compound; space group; theory; remark; energy relative to the ordered Pmc21 structure [meV per atom]
orthorhombic Ge1 Pt1 Si1 Ti2; Cmmm; HISS+SOC; doubtful: it includes the strain energy of another functional's geometry; 6.755
MgCdS2; Pmn21; PBEsol; -; 0.712